Calculations on O-vacancy defect in an a-Ga-Zn-O film composition of Ga:Zn = 1:5 (atomic) (realization no. 3 of the 150-atom cell) with HSE06 + transition-state theory with r2SCAN prefactors (remark: a learned potential made the glass; not checked against measurements) yield a trap-limited defect diffusivity at 100 °C as log10(D in cm²/s), E$_{F}$ at the CBM, trapping in charge state 0 of -32.7, a trap-limited defect diffusivity at 200 °C as log10(D in cm²/s), E$_{F}$ at the CBM, trapping in charge state 0 of -26.2, a trap-limited defect diffusivity at 300 °C as log10(D in cm²/s), E$_{F}$ at the CBM, trapping in charge state 0 of -21.9 and a trap-limited defect diffusivity at 400 °C as log10(D in cm²/s), E$_{F}$ at the CBM, trapping in charge state 0 of -19.0.